According to DFT-PBE, a neutral silicon-on-germanium antisite defect (next to 1 Ge, 1 Si and 2 Sn) in SnSi2Ge3 (space group Cm, no. 8) (36-atom cell, from the pure elements) has a formation energy E_f of 0.1 eV.